DFT results

monoclinic hafnium dioxide (space group P2<sub>1</sub>/c, No. 14), Sn<sub>Hf</sub>-Y<sub>Hf</sub> associate, charge +1, spin 1, about C1 symmetry, nucleus: O with 3 Hf at 2.03 to 2.16 Å, 2.76 Å from the atom with the most spin by r²SCAN on HSE06 geometries (remark: in a test radical the isotropic part was over 25% off the all-electron value) -> isotropic hyperfine parameter a for ¹⁷O -6.02 MHz, electron–nuclear dipolar coupling constant T for ¹⁷O (A∥ = A<sub>iso</sub> + 2T) -6.34 MHz